Calculated properties

rhombohedral K2MgC2O6 (#166) was studied in RPBE, where its single-crystal elastic constant C33 equals 31.5 GPa, its single-crystal elastic constant C44 equals 11.8 GPa and its single-crystal elastic constant C66 equals 38.2 GPa.
cubic Sc2O3 was studied in RPBE, where its electronic part of the relative permittivity (εel) equals 4.57. In experiments on it, the electronic permittivity is 3.96 (square of refractive index).
Within HSE06 hybrid DFT, orpiment (As2S3) (remark: it relaxed far from the starting structure) is found to have a theoretical smallest valence-to-conduction band separation at the same k-point of 3.22 eV. Experimentally, As2S3 (phase not stated) has a smallest direct gap of 2.9 eV (single crystal, 10 K, strong direct-transition edge, optical absorption).
rhombohedral perovskite CsGeCl3 was studied in BLYP (remark: it relaxed far from the starting structure), where its unit-cell edge length a equals 7.797 Å and its c-axis lattice parameter equals 11.372 Å.